Computed values

| Crystal | Symmetry | System | Method | Remark | Calculated band gap [eV] | experiment |
|---|---|---|---|---|---|---|
| KNaS | Pnma | - | r²SCAN | - | 2.02 | - |
| 2H-WS2 | P63/mmc | (0001) plane strained biaxially by +0.75% | rev-vdW-DF2 | - | 0.94 | unstrained WS2 (2H, P63/mmc): band gap 1.4 eV (bulk, indirect) |
| HgZn3Se4 | R3m | - | CAM-B3LYP | - | 3.55 | - |
| NaBrF2 | P63/mmc | external pressure of 12 GPa | evGW0@PBEsol | - | 4.46 | - |
| MgZnRh2N2 | P4/mmm | - | HSE06 | - | 0.00 | - |
| MoPt3Cu2 | P4/mmm | - | r²SCAN | - | 0.00 | - |
| HgO | I4/m | on the lattice of CdO | HISS | - | 2.58 | unstrained HgO (montroydite, Pnma): band gap 1.9 eV |
| ScInSb2Te6 | R3m | in the ScBiSb2Te6 lattice | rVV10 | - | 0.00 | - |
| SnPtS4 | Imma | in the SnPtSe4 lattice | HSE12 | - | 2.10 | - |
| SiGe | R-3m | +1.5% biaxial strain in the (0001) plane, other dimensions held | B1WC | - | 1.04 | Si0.5Ge0.5 (alloy, amorphous): optical gap 1.43 eV (film, hydrogenated a-Si,Ge:H, about 50 at.% Ge, magnetron sputtered, Tauc plot) |
| Na2LaTlI6 | R3 | external pressure of 1 GPa | DD-RSH-CAM | - | 4.54 | - |
| PdPbS4 | C2/m | in the PdSnS4 lattice | rVV10 | doubtful: the gap is so narrow that the bands may be crossed or inverted | 0.05 | - |
| SnPtS2Se2 | P3m1 | - | rVV10 | - | 0.00 | - |
| VIr2Rh | P4/mmm | (110) plane strained biaxially by -1% | HSE06 | - | 0.00 | - |
| InAl3As2Sb2 | R3m | - | DD-r2SCANH | - | 1.27 | - |
| ScCuSi | P63/mmc | (0001) plane strained biaxially by -0.8% | HSE06 | - | 0.00 | - |
| Ru2Ga3 | I4/mmm | ε_[100] = +1.5%, uniaxial | r2SCAN+D3(BJ)-ATM+SOC | - | 0.00 | - |
| ZnS | P3m1 | - | HISS | - | 3.96 | ZnS (β, F-43m): band gap 3.6 eV (0 K) |
| SiO2 | Ima2 | - | CAM-B3LYP | - | 10.36 | SiO2 (amorphous, fused silica): band gap 9.0 eV (298 K) |
| BaBeGeO4 | Cm | on the lattice of BaBeSiO4 | HLE17 | - | 5.50 | - |
| zinc-blende CdTe | F-43m | +1% biaxial strain in the (110) plane | DD-RSH-CAM | - | 1.62 | unstrained CdTe (zinc blende, F-43m): band gap 1.5 eV |
| In4AlP4As | Imm2 | (010) plane strained biaxially by +1.5% | r2SCANh | - | 1.56 | - |
| BaSn2O3 | C2/c | - | BEEF-vdW | - | 1.41 | - |
| In2Ga2P2SbAs | P2 | - | r²SCAN | - | 0.29 | - |
| RbRhF6 | R-3m | - | HSE06 | - | 1.97 | - |
| K2CaGeO4 | I-4 | - | HSE06 | - | 5.12 | - |
| NiAlSn | F-43m | - | HSE06 | - | 0.00 | - |
| MgCO3 | P321 | - | B1WC | - | 6.61 | - |
| RbKSn2Sb2 | P4mm | - | HSE06 | - | 0.00 | - |
| Pt3Al | R-3m | - | HSE06 | - | 0.00 | - |
| D03 Fe3Ga | - | applied [001]–[110] shear of +4.5% | PBEsol+DMFT | - | 0.00 | - |
| Ti2Mo2Se5Te3 | P3m1 | (0001) plane strained biaxially by +3% | SCAN | - | 0.00 | - |